DFT results

- rock-salt TmN: r2SCAN strongest infrared line 197 cm⁻¹, strength of the strongest infrared line 4200 km/mol per formula unit, strength per volume of all the infrared lines 153.53 km/mol per Å³, share of the strongest infrared line in the strength of all 100 %, highest vibration at Γ, without the longitudinal shift 197 cm⁻¹
- MnSb2O6 in P-31m: r2SCAN strongest infrared line 520 cm⁻¹, strength of the strongest infrared line 2515 km/mol per formula unit, strength per volume of all the infrared lines 52.97 km/mol per Å³, share of the strongest infrared line in the strength of all 43 %, highest vibration at Γ, without the longitudinal shift 654 cm⁻¹
- trirutile NiSb2O6: r2SCAN+U (remark: with a line 98% as strong at 476 cm⁻¹) strongest infrared line 658 cm⁻¹
- CuV(PO4)2 in P-1: r2SCAN+U (remark: with a line 86% as strong at 888 cm⁻¹) strongest infrared line 933 cm⁻¹
- InGaTe3 in Cc: PBEsol (remark: with a line 92% as strong at 171 cm⁻¹) strongest infrared line 181 cm⁻¹
- SbSe2 in C2/m: r2SCAN+rVV10 strongest infrared line 37 cm⁻¹, strength of the strongest infrared line 572 km/mol per formula unit, strength per volume of all the infrared lines 14.00 km/mol per Å³, share of the strongest infrared line in the strength of all 50 %, highest vibration at Γ, without the longitudinal shift 261 cm⁻¹